When the W-Pd-In compound WPd₂In (P4/mmm) is calculated with OFR2, the volume is 16.0 Å³/atom.
We ran HSE06 on lithium rhodium nickel carbide (LiRh₂NiC) (P4/mmm) and found that its lowest optical phonon at the zone centre (negative if imaginary) is -42.09 cm⁻¹.
We ran vdW-DF on the Pd-Hg compound Pd₃Hg (I4/mmm) and found that its density of states within about 0.2 eV of the Fermi level is 0.817 states/eV per atom and its mean Fermi velocity is 2.803 10⁵ m/s.
We ran PET-OMAD-S (machine-learned potential) on NiBi2 (C2/m) (at 0.5 GPa) and found that its lowest optical phonon at the zone centre (negative if imaginary) is 55.00 cm⁻¹.
When Sn₂Cd₂AsP₂Sb (C2) is calculated with HSE06 (remark: doubtful: it includes the strain energy of another functional's geometry), the formation energy is -0.12 eV/atom.
We ran PET-OMAD-S (machine-learned potential) on Cd₃S₂Se (Pmn2₁) and found that its mean lattice thermal conductivity at 300 K is 6.513 W/(m K) and its mean lattice thermal conductivity at 300 K with a single isotope of each element is 6.673 W/(m K).
When Au3Cu (I4/mmm) (+2.4% biaxial strain in the (100) plane) is calculated with EAM (force field), the lowest optical phonon at the zone centre (negative if imaginary) is 75.19 cm⁻¹.
We ran optB88-vdW on HfMo4Se9Te (P3m1) and found that its density of states within about 0.4 eV of the Fermi level is 0.697 states/eV per atom.
We ran PET-OMat-S (machine-learned potential) on titanium cobalt germanide (TiCoGe) (P-62m) (under uniaxial strain of -1.2% in the [11-20] direction) and found that its volume is 13.7 Å³/atom.
We ran r²SCAN on ZrRhCuSn (F-43m) and found that its volume is 16.7 Å³/atom.
We ran PBEsol on silver gallium aluminum telluride (AgGa₄AlTe₈) (P-42m) and found that its lowest optical phonon at the zone centre (negative if imaginary) is 33.11 cm⁻¹.
When the Ti-Ir-Rh-Cu compound TiIrRhCu (F-43m) is calculated with r2SCAN+SOC, the volume is 13.7 Å³/atom.